## tetragonal Pt<sub>2</sub>CoSc<sub>3</sub> (#123), +1.5% (001) biaxial strain
CHGNet 0.3.0 (machine-learned potential) results
volume: 17.2 Å³ per atom

## monoclinic Nb<sub>3</sub>WS<sub>7</sub>Te (#6), +2.4% (001) biaxial strain
r²SCAN+rVV10 results
volume: 21.2 Å³ per atom